First-principles data

Task: estimate the r2SCAN+U result for NiFe3O5F in C2.
Answer: formation energy -1.73 eV per atom

Q: What does DFT (r2SCAN) give for Al3AgGd in I4mm, #107?
A: The formation energy is -0.40 eV per atom.

Measurements on VCl2 (P-3m1) find a density of 3.09 g/cm³ (293 K) and a cohesive energy of 3.98 eV per atom (heats of formation).
Q: What does r2SCAN+rVV10 give for CdI2-type vanadium(II) chloride?
A: The volumetric mass density is 3.20 g/cm³, the E_compound − E_competing phases is -192 meV/atom and the cohesion energy is 4.29 eV per atom.

Task: estimate the r2SCAN+rVV10 result for CrRbCl3 in P21/c, #14.
Answer: volumetric mass density 3.16 g/cm³ and cohesion energy 3.54 eV per atom